Relaxed structures from a DFT study of interstitial Be at the Sb core of the 30° Shockley partial in GaSb (F-43m)

They can include metastable forms and reference structures, such as a clean host or a free molecule. Learned potentials proposed many of the starting structures, and made any amorphous part.

The defect in the dipole's cell (BeGa288Sb288, charge +1), relaxed in r2SCAN:
577
Lattice="23.1983 -21.2788 1.0439 21.9976 21.2788 -0.9209 0 0 17.3492" pbc="T T T"
Sb 13.516 10.177 -0.389
Ga 16.041 11.051 -0.25
Ga 31.078 11.079 -0.308
Sb 18.598 6.632 -0.198
Sb 26.131 6.628 -0.165
Ga 21.11 7.508 -0.164
Ga 28.627 7.51 -0.221
Sb 21.085 10.166 -0.178
Sb 28.595 10.165 -0.226
Ga 23.593 11.047 -0.173
Sb 16.069 13.716 -0.22
Ga 26.101 14.594 -0.165
Sb 23.71 3.087 -0.079
Ga 18.662 3.975 -0.124
Ga 26.204 3.974 -0.105
Sb 23.599 13.706 -0.135
Ga 18.592 14.593 -0.147
Sb 18.659 17.252 -0.057
Sb 26.136 17.252 -0.087
Ga 23.835 0.433 0.048
Ga 21.18 18.153 -0.032
Sb 13.881 -0.48 0.125
Ga 16.379 0.447 0.112
Ga 14.032 -3.143 0.288
Ga 29.068 -3.097 0.265
Sb 31.694 -7.504 0.432
Sb 34.228 -3.88 0.434
Ga 34.211 -6.566 0.534
Sb 11.566 -4.087 0.483
Sb 9.069 -7.562 0.647
Ga 11.58 -6.744 0.551
Ga 6.633 -3.126 0.763
Ga 36.773 -3.04 0.929
Sb 6.745 -0.456 0.929
Ga 4.289 0.468 1.05
Be 10.977 -1.043 1.134
Sb 44.59 -0.459 1.179
Ga 42.116 0.446 1.248
Sb 4.572 3.119 1.305
Sb 36.935 -0.396 1.413
Ga 7.119 3.998 1.365
Sb 7.18 6.657 1.472
Ga 37.317 4.053 1.623
Sb 37.357 6.691 1.661
Ga 9.717 7.5 1.684
Sb 12.33 3.048 1.823
Sb 34.833 3.217 1.828
Ga 32.362 7.565 1.8
Sb 32.342 10.204 1.828
Ga 12.256 11.096 1.751
Sb 14.801 6.625 1.865
Sb 29.888 6.635 1.937
Sb 17.307 10.171 1.932
Ga 14.855 3.962 1.955
Ga 29.949 3.979 2.006
Sb 22.375 6.627 2.013
Ga 17.322 7.509 1.956
Ga 24.877 7.507 2.004
Sb 24.845 10.163 1.992
Ga 19.823 11.05 1.987
Ga 27.344 11.044 1.952
Sb 19.84 13.71 2.025
Sb 27.337 13.699 1.99
Ga 22.35 14.596 2.042
Sb 32.521 -0.439 2.131
Sb 19.943 3.092 2.065
Sb 27.464 3.088 2.066
Ga 22.445 3.973 2.076
Sb 22.404 17.255 2.131
Ga 24.911 18.158 2.107
Sb 25.133 -0.454 2.209
Ga 20.109 0.443 2.23
Ga 27.626 0.434 2.168
Ga 22.765 -17.266 2.347
Sb 17.626 -0.455 2.284
Ga 12.656 0.458 2.344
Sb 20.263 -18.168 2.384
Sb 22.835 -14.611 2.432
Ga 25.345 -13.723 2.44
Ga 22.834 -6.642 2.44
Sb 22.773 -3.987 2.368
Ga 17.754 -3.109 2.388
Ga 25.276 -3.106 2.373
Ga 17.85 -13.71 2.496
Sb 17.857 -11.06 2.521
Sb 25.371 -11.065 2.473
Ga 20.355 -10.178 2.474
Ga 27.886 -10.186 2.518
Sb 20.333 -7.524 2.455
Sb 27.879 -7.527 2.493
Ga 15.321 -6.663 2.53
Sb 15.267 -4.006 2.47
Sb 30.354 -3.981 2.477
Ga 32.863 -3.056 2.53
Ga 30.395 -6.641 2.574
Sb 32.942 -11.099 2.682
Ga 12.852 -10.225 2.65
Sb 12.843 -7.583 2.691
Sb 35.477 -7.503 2.739
Ga 10.326 -3.217 2.72
Ga 34.81 0.704 2.665
Ga 7.833 -6.698 2.842
Sb 7.834 -4.049 2.902
Ga 38.009 -6.657 2.981
Sb 38.064 -3.994 3.072
Ga 8.017 0.473 3.081
Ga 40.612 -3.13 3.164
Sb 3.057 -0.452 3.206
Ga 0.58 0.455 3.274
Sb 10.396 -0.619 3.442
Sb 40.887 -0.475 3.403
Ga 38.419 0.39 3.511
Sb 8.393 3.09 3.539
Sb 38.539 3.081 3.736
Ga 36.113 7.557 3.847
Ga 10.97 3.883 3.922
Sb 10.986 6.574 3.89
Sb 13.514 10.177 3.949
Ga 33.628 4.169 3.988
Sb 33.591 6.777 3.981
Ga 13.508 7.498 4.005
Ga 31.092 11.048 4.024
Sb 18.6 6.632 4.14
Ga 28.634 7.514 4.112
Sb 28.597 10.164 4.109
Ga 16.036 11.057 4.088
Sb 16.058 13.725 4.121
Sb 16.161 3.083 4.162
Sb 31.21 3.09 4.159
Ga 18.669 3.977 4.214
Ga 26.205 3.968 4.23
Sb 26.14 6.624 4.169
Ga 21.111 7.51 4.174
Sb 21.086 10.167 4.157
Ga 23.593 11.05 4.164
Sb 23.6 13.708 4.2
Ga 18.582 14.595 4.197
Ga 26.102 14.596 4.173
Sb 26.146 17.255 4.249
Ga 31.28 0.408 4.31
Sb 23.713 3.087 4.255
Sb 18.639 17.255 4.295
Ga 21.157 18.153 4.313
Sb 28.809 -0.456 4.391
Sb 21.396 -0.45 4.393
Ga 16.376 0.442 4.445
Ga 23.882 0.435 4.371
Sb 23.997 -18.16 4.511
Ga 26.518 -17.259 4.522
Ga 21.512 -3.103 4.526
Sb 13.9 -0.475 4.536
Ga 19.02 -17.274 4.57
Sb 19.086 -14.616 4.646
Sb 26.595 -14.602 4.612
Ga 21.585 -13.725 4.608
Sb 21.602 -11.067 4.64
Ga 24.108 -10.183 4.638
Sb 24.092 -7.527 4.618
Ga 26.602 -6.65 4.646
Ga 19.081 -6.647 4.626
Sb 19.021 -3.994 4.556
Sb 26.546 -3.995 4.566
Ga 14.022 -3.135 4.645
Ga 29.053 -3.101 4.608
Ga 29.119 -13.724 4.678
Sb 29.156 -11.059 4.702
Ga 16.607 -10.185 4.699
Sb 16.588 -7.535 4.686
Sb 14.121 -11.088 4.792
Ga 31.683 -10.18 4.823
Sb 31.698 -7.503 4.768
Sb 34.246 -3.882 4.768
Ga 11.583 -6.733 4.879
Ga 34.219 -6.568 4.868
Sb 11.57 -4.091 4.87
Sb 9.081 -7.585 4.983
Ga 6.645 -3.113 5.114
Ga 36.815 -3.083 5.245
Ga 34.896 0.698 5.178
Sb 6.786 -0.443 5.26
Ga 4.318 0.468 5.381
Sb 44.513 -0.457 5.549
Ga 42.033 0.447 5.635
Sb 4.572 3.121 5.641
Sb 37.18 -0.465 5.697
Ga 7.118 3.995 5.705
Sb 7.181 6.655 5.81
Ga 37.344 4.056 5.917
Sb 37.367 6.691 5.993
Ga 9.717 7.5 6.019
Sb 34.874 3.196 6.078
Ga 12.253 11.097 6.089
Sb 12.318 3.018 6.168
Sb 14.797 6.613 6.201
Ga 32.355 7.569 6.186
Sb 32.342 10.204 6.188
Ga 14.844 3.945 6.287
Ga 29.94 3.981 6.306
Sb 22.378 6.627 6.348
Sb 29.881 6.636 6.277
Ga 17.318 7.504 6.291
Ga 24.879 7.504 6.337
Sb 17.305 10.166 6.266
Sb 24.841 10.157 6.328
Ga 19.823 11.044 6.322
Ga 27.34 11.032 6.289
Sb 27.327 13.683 6.326
Sb 32.745 -0.381 6.414
Sb 19.953 3.093 6.401
Sb 27.457 3.087 6.406
Ga 22.452 3.973 6.414
Sb 19.84 13.703 6.359
Ga 22.349 14.592 6.376
Ga 24.905 18.155 6.435
Ga 20.155 0.445 6.549
Ga 27.578 0.433 6.55
Sb 22.402 17.25 6.46
Sb 17.686 -0.458 6.583
Sb 25.101 -0.458 6.575
Sb 20.245 -18.166 6.728
Ga 22.752 -17.264 6.69
Sb 22.77 -3.989 6.71
Ga 17.772 -3.112 6.721
Ga 25.271 -3.109 6.714
Ga 12.591 0.408 6.713
Sb 22.827 -14.607 6.772
Ga 17.857 -13.708 6.828
Ga 25.338 -13.716 6.781
Sb 25.37 -11.058 6.811
Ga 20.356 -10.178 6.814
Sb 20.332 -7.525 6.799
Sb 27.888 -7.515 6.83
Ga 22.832 -6.644 6.781
Sb 15.293 -4.02 6.797
Sb 30.377 -3.958 6.808
Sb 17.859 -11.059 6.86
Ga 27.887 -10.177 6.859
Ga 15.333 -6.675 6.863
Ga 30.407 -6.623 6.908
Ga 32.892 -3.017 6.852
Sb 32.941 -11.099 7.019
Ga 12.862 -10.259 6.977
Sb 12.865 -7.628 6.989
Sb 35.471 -7.502 7.08
Ga 10.318 -3.277 7.096
Ga 7.821 -6.721 7.167
Sb 7.82 -4.08 7.247
Ga 38 -6.653 7.332
Sb 38.043 -3.988 7.439
Ga 40.585 -3.116 7.515
Sb 3.053 -0.453 7.516
Ga 7.931 0.476 7.492
Ga 0.592 0.461 7.584
Sb 10.296 -0.677 7.684
Sb 40.765 -0.452 7.798
Ga 38.277 0.482 7.949
Sb 8.389 3.088 7.882
Sb 38.507 3.143 8.091
Sb 10.983 6.578 8.226
Ga 36.117 7.542 8.189
Ga 10.975 3.891 8.255
Ga 33.642 4.003 8.301
Sb 33.627 6.659 8.308
Ga 13.507 7.499 8.338
Sb 13.515 10.177 8.284
Sb 28.593 10.155 8.447
Ga 16.04 11.051 8.424
Ga 31.076 11.064 8.361
Sb 16.172 3.086 8.491
Sb 31.175 3.116 8.486
Ga 18.675 3.983 8.546
Sb 18.605 6.637 8.475
Sb 26.13 6.624 8.509
Ga 21.115 7.511 8.509
Ga 28.626 7.503 8.453
Sb 21.085 10.167 8.495
Ga 23.592 11.046 8.501
Sb 16.067 13.715 8.454
Sb 23.592 13.704 8.538
Ga 18.589 14.593 8.528
Ga 26.092 14.589 8.507
Ga 31.404 0.474 8.558
Sb 23.712 3.085 8.596
Ga 26.204 3.971 8.569
Sb 26.12 17.245 8.584
Sb 18.652 17.252 8.619
Ga 21.171 18.152 8.646
Sb 28.91 -0.447 8.692
Ga 16.468 0.449 8.735
Ga 23.848 0.433 8.73
Sb 23.999 -18.158 8.844
Sb 14.025 -0.486 8.79
Sb 21.366 -0.451 8.753
Ga 19.014 -17.268 8.917
Ga 26.518 -17.254 8.856
Sb 26.595 -14.599 8.947
Sb 19.017 -3.995 8.9
Sb 26.555 -3.985 8.902
Ga 21.508 -3.105 8.868
Ga 29.067 -3.097 8.94
Sb 19.079 -14.61 8.99
Ga 21.58 -13.723 8.95
Ga 29.121 -13.727 9.015
Sb 21.603 -11.065 8.981
Sb 29.156 -11.062 9.04
Ga 16.6 -10.195 9.041
Ga 24.11 -10.18 8.978
Sb 16.581 -7.543 9.03
Sb 24.097 -7.522 8.957
Ga 19.073 -6.649 8.969
Ga 26.609 -6.643 8.983
Ga 14.041 -3.148 8.964
Sb 14.11 -11.094 9.142
Sb 31.692 -7.502 9.107
Sb 34.227 -3.879 9.109
Ga 31.68 -10.179 9.159
Ga 11.613 -6.835 9.178
Ga 34.211 -6.565 9.209
Sb 11.63 -4.221 9.151
Sb 9.079 -7.582 9.312
Ga 6.61 -3.129 9.437
Ga 36.773 -3.039 9.604
Sb 6.651 -0.452 9.608
Ga 4.213 0.483 9.726
Sb 44.57 -0.46 9.871
Ga 42.101 0.447 9.933
Sb 4.563 3.125 9.979
Ga 7.121 3.988 10.046
Sb 36.937 -0.395 10.089
Sb 7.179 6.65 10.151
Ga 37.317 4.053 10.306
Sb 37.356 6.692 10.35
Ga 9.715 7.502 10.356
Ga 12.255 11.096 10.425
Sb 12.36 3.046 10.486
Sb 34.832 3.217 10.505
Sb 14.811 6.635 10.533
Ga 32.361 7.561 10.475
Sb 32.342 10.199 10.501
Sb 10.363 -0.68 10.633
Ga 14.867 3.975 10.616
Sb 29.887 6.633 10.612
Ga 17.329 7.516 10.627
Sb 17.31 10.176 10.606
Ga 27.341 11.037 10.623
Sb 19.945 3.092 10.739
Sb 27.463 3.087 10.742
Ga 29.949 3.977 10.682
Sb 22.374 6.626 10.687
Ga 24.876 7.504 10.679
Sb 24.842 10.159 10.666
Ga 19.826 11.052 10.661
Sb 19.84 13.711 10.7
Sb 27.332 13.688 10.656
Ga 22.349 14.596 10.717
Sb 32.522 -0.438 10.807
Ga 27.623 0.433 10.849
Ga 22.446 3.972 10.751
Sb 22.399 17.254 10.806
Ga 24.904 18.154 10.778
Sb 25.13 -0.453 10.897
Ga 12.731 0.435 10.887
Ga 20.113 0.443 10.912
Ga 22.758 -17.263 11.026
Sb 22.774 -3.986 11.049
Sb 17.634 -0.452 10.953
Sb 20.257 -18.167 11.062
Sb 22.831 -14.608 11.109
Ga 25.341 -13.72 11.12
Sb 20.332 -7.523 11.138
Ga 22.834 -6.641 11.119
Sb 15.284 -4.017 11.137
Ga 17.762 -3.107 11.062
Ga 25.276 -3.106 11.052
Ga 17.85 -13.71 11.175
Sb 17.856 -11.06 11.202
Sb 25.369 -11.063 11.15
Ga 20.354 -10.177 11.153
Ga 27.884 -10.184 11.196
Sb 27.878 -7.525 11.169
Ga 15.322 -6.67 11.204
Ga 30.394 -6.64 11.25
Sb 30.353 -3.98 11.152
Ga 10.334 -3.267 11.245
Ga 32.863 -3.055 11.206
Ga 12.856 -10.239 11.332
Ga 34.811 0.705 11.341
Sb 32.941 -11.097 11.355
Sb 12.848 -7.603 11.358
Sb 35.476 -7.503 11.413
Ga 7.826 -6.713 11.497
Sb 7.84 -4.071 11.551
Ga 38.009 -6.657 11.656
Sb 38.064 -3.995 11.748
Ga 8.116 0.445 11.664
Ga 40.611 -3.13 11.842
Sb 3.045 -0.457 11.895
Ga 0.573 0.457 11.963
Sb 40.883 -0.476 12.088
Ga 38.417 0.388 12.194
Sb 8.433 3.064 12.197
Sb 38.539 3.079 12.416
Ga 36.109 7.572 12.535
Ga 10.997 3.894 12.574
Sb 10.993 6.581 12.556
Sb 13.517 10.181 12.622
Ga 33.628 4.172 12.665
Sb 33.59 6.781 12.659
Ga 13.515 7.502 12.674
Ga 31.092 11.052 12.695
Sb 16.155 3.091 12.828
Sb 31.21 3.092 12.835
Sb 18.599 6.632 12.813
Sb 26.139 6.624 12.845
Ga 21.11 7.509 12.848
Ga 28.634 7.515 12.787
Sb 21.087 10.167 12.832
Sb 28.597 10.166 12.782
Ga 23.593 11.049 12.838
Ga 16.04 11.06 12.763
Sb 16.061 13.727 12.797
Ga 26.107 14.595 12.841
Sb 23.71 3.087 12.932
Ga 18.666 3.976 12.886
Ga 26.203 3.968 12.906
Sb 23.604 13.708 12.873
Ga 18.585 14.596 12.873
Sb 26.153 17.255 12.914
Ga 31.281 0.409 12.986
Sb 18.642 17.255 12.972
Ga 21.162 18.152 12.991
Sb 13.842 -0.48 13.134
Sb 28.811 -0.456 13.068
Sb 21.374 -0.448 13.086
Ga 16.324 0.447 13.082
Ga 23.867 0.435 13.056
Sb 23.997 -18.159 13.186
Ga 19.019 -17.273 13.249
Ga 26.519 -17.259 13.199
Sb 19.016 -3.988 13.237
Sb 26.546 -3.994 13.243
Ga 21.509 -3.101 13.205
Sb 19.085 -14.616 13.325
Sb 26.595 -14.603 13.289
Ga 21.584 -13.725 13.287
Sb 21.602 -11.067 13.318
Ga 24.108 -10.183 13.316
Sb 24.093 -7.526 13.296
Ga 19.074 -6.642 13.306
Ga 26.602 -6.649 13.323
Ga 14.014 -3.131 13.289
Ga 29.054 -3.101 13.285
Ga 29.12 -13.725 13.354
Sb 29.157 -11.061 13.377
Ga 16.603 -10.18 13.38
Sb 16.58 -7.531 13.368
Sb 31.698 -7.504 13.443
Sb 34.246 -3.883 13.443
Sb 14.112 -11.069 13.489
Ga 31.683 -10.181 13.498
Ga 11.56 -6.685 13.503
Ga 34.219 -6.569 13.543
Sb 11.541 -4.032 13.458
Sb 9.075 -7.58 13.646
Ga 6.659 -3.134 13.762
Ga 36.814 -3.085 13.921
Sb 6.906 -0.469 13.88
Ga 34.895 0.699 13.854
Ga 4.411 0.455 14.011
Sb 44.52 -0.458 14.237
Ga 42.038 0.446 14.318
Sb 4.593 3.112 14.304
Sb 37.175 -0.468 14.375
Ga 7.139 3.976 14.363
Sb 7.191 6.642 14.476
Ga 37.343 4.057 14.594
Sb 37.366 6.694 14.671
Ga 9.723 7.498 14.69
Sb 12.327 3.047 14.829
Sb 34.873 3.197 14.754
Ga 12.256 11.096 14.764
Sb 14.802 6.625 14.875
Ga 32.355 7.58 14.862
Sb 17.309 10.171 14.941
Sb 32.338 10.219 14.865
Ga 14.848 3.961 14.957
Ga 29.941 3.987 14.981
Sb 22.373 6.624 15.024
Sb 29.882 6.643 14.952
Ga 17.322 7.509 14.965
Ga 24.875 7.502 15.012
Sb 24.84 10.157 15.003
Ga 19.827 11.047 14.997
Ga 27.339 11.033 14.963
Sb 19.848 13.706 15.034
Sb 27.327 13.684 15
Sb 32.746 -0.381 15.089
Sb 19.94 3.092 15.077
Sb 27.458 3.09 15.082
Ga 22.444 3.969 15.09
Ga 22.358 14.596 15.051
Sb 22.418 17.255 15.135
Ga 24.927 18.16 15.106
Ga 20.088 0.441 15.231
Ga 27.578 0.435 15.225
Sb 25.1 -0.456 15.251
Sb 17.59 -0.448 15.269
Ga 12.579 0.432 15.276
Sb 20.249 -18.167 15.404
Ga 22.756 -17.266 15.367
Sb 22.83 -14.61 15.448
Sb 22.768 -3.988 15.387
Ga 17.751 -3.101 15.393
Ga 25.27 -3.108 15.391
Ga 17.856 -13.706 15.505
Ga 25.34 -13.718 15.458
Sb 17.857 -11.056 15.538
Sb 25.372 -11.06 15.487
Ga 20.355 -10.176 15.49
Ga 27.889 -10.177 15.533
Sb 20.33 -7.523 15.475
Sb 27.889 -7.516 15.504
Ga 15.314 -6.66 15.538
Ga 22.831 -6.642 15.457
Sb 15.269 -4.006 15.459
Sb 30.378 -3.959 15.483
Ga 32.893 -3.018 15.527
Ga 30.409 -6.625 15.583
Sb 32.944 -11.101 15.693
Ga 12.84 -10.189 15.66
Sb 12.817 -7.535 15.67
Ga 10.296 -3.255 15.668
Sb 35.472 -7.503 15.755
Ga 7.82 -6.723 15.836
Sb 7.818 -4.085 15.91
Ga 38.001 -6.653 16.007
Sb 38.045 -3.989 16.114
Ga 8.01 0.464 16.146
Ga 40.587 -3.118 16.191
Sb 10.369 -0.683 16.205
Sb 3.129 -0.451 16.17
Ga 0.647 0.454 16.249
Sb 40.764 -0.454 16.474
Ga 38.276 0.48 16.624
Sb 8.395 3.084 16.554
Sb 38.51 3.139 16.763
Ga 10.968 3.89 16.919
Sb 10.986 6.578 16.902
Ga 36.111 7.56 16.857
Ga 33.642 4.008 16.975
Sb 33.626 6.665 16.982
Ga 13.509 7.498 17.015
Ga 31.406 0.476 17.231
Sb 16.151 3.086 17.172
Sb 31.176 3.119 17.16
Sb 21.347 -0.451 17.416
Sb 28.913 -0.447 17.364
Sb 24.013 -18.162 17.515
Ga 26.533 -17.266 17.525
Ga 21.498 -3.103 17.541
Ga 19.016 -17.269 17.591
Sb 26.603 -14.608 17.618
Ga 21.582 -13.724 17.624
Sb 24.099 -7.523 17.63
Ga 19.066 -6.644 17.639
Sb 19.003 -3.989 17.57
Sb 26.557 -3.986 17.576
Sb 19.081 -14.612 17.663
Ga 29.127 -13.732 17.68
Sb 21.606 -11.066 17.653
Sb 29.159 -11.066 17.71
Ga 16.596 -10.187 17.714
Ga 24.112 -10.18 17.651
Sb 16.57 -7.533 17.701
Ga 26.61 -6.643 17.656
Sb 14.1 -11.07 17.806
Ga 31.683 -10.182 17.834
